With r2SCAN + SOC, we obtain for MgMo3S4 [P-1] (remark: The undoped crystal's own electrons and holes change the coefficient by 10 μV/K or more up to 10¹⁸ per cm³ at 900 K, and the second set's often at heavier doping and lower temperature too. Those values hang on the gap, and on giving electrons and holes the same relaxation time. r2SCAN usually makes a gap too narrow. HSE06 gives these bands a gap of 1.89 eV) an undoped thermopower at 900 K with ∇T along the direction of best electrical conduction of -331 uV/K, an undoped Seebeck coefficient along the second-best conducting direction at 900 K of -403 uV/K and an undoped Seebeck coefficient along the third-best conducting direction at 900 K of -30 uV/K.

Calculations on p-type carriers in wurtz-stannite Cu<sub>2</sub>HgSiS<sub>4</sub> with HSE06 + SOC yield a largest ratio of power factor to scattering time at room temperature of 9.9 ×10¹⁰ W/(m K² s), a largest ratio of power factor to scattering time at 600 K of 30 ×10¹⁰ W/(m K² s) and a largest ratio of power factor to scattering time at 900 K of 49 ×10¹⁰ W/(m K² s).